First-principles data

Task: estimate the hybrid DFT (HSE06) result for tetragonal Co2F8Pb (#121).
Answer: calculated band gap 3.0 eV

Q: What does DFT (r2SCAN) give for Ru-99 Moessbauer spectrometry of tetragonal NbRu5Sc2Si2 (#127)?
A: The mean isomer shift against Ru metal is -0.24 mm/s.